[1-10] symmetric tilt boundary Σ11(113) in BCC tantalum | r²SCAN | radius of the largest interstitial hole, to the nearest nucleus: 2.19 Å
the (311) twin boundary in β-Ga2O3 | r²SCAN (remark: a lower structure may exist) | radius of the largest interstitial hole, to the nearest nucleus: 2.03 Å
(113) symmetric tilt grain boundary with tilt axis [1-10] in C11b MoSi2 | r²SCAN | radius of the largest interstitial hole, to the nearest nucleus: 2.15 Å
asymmetric tilt GB with tilt axis [110], misorientation angle 45.0° and boundary planes (-2 2 7) and (-5 5 3) in CsCl-type NiAl | r²SCAN | radius of the largest empty sphere, measured to the nearest nucleus: 2.05 Å
Σ29 (423)[11-2] symmetric tilt grain boundary in fluorite NiSi2 | r²SCAN | radius of the largest interstitial hole, to the nearest nucleus: 2.44 Å
the Σ21 (4-21)[11-2] symmetric tilt grain boundary in diamond-cubic C | r²SCAN | radius of the largest interstitial hole, to the nearest nucleus: 1.82 Å
Σ57 (445)[1-10] symmetric tilt grain boundary in fcc Rh | r²SCAN | radius of the largest interstitial hole, to the nearest nucleus: 2.17 Å
Σ13[-111](431) symmetrical tilt grain boundary in FCC aluminum | r²SCAN | radius of the largest interstitial hole, to the nearest nucleus: 2.21 Å
Σ = 19 (532)[-111] symmetrical tilt GB in fcc Ir | r²SCAN | radius of the largest interstitial hole, to the nearest nucleus: 2.23 Å
Σ3 (111)[1-10] symmetric tilt grain boundary in bcc Mo | r²SCAN | radius of the largest interstitial hole, to the nearest nucleus: 2.10 Å
(111)[1-10] STGB in β-Sn | r²SCAN (remark: r2SCAN puts another bulk phase lower) | radius of the largest interstitial hole, to the nearest nucleus: 2.65 Å
[1-210]-tilt (10-15) symmetric grain boundary in hexagonal close-packed zirconium | r²SCAN (remark: r2SCAN puts another bulk phase lower; may depend on the cell's size) | radius of the largest interstitial hole, to the nearest nucleus: 2.28 Å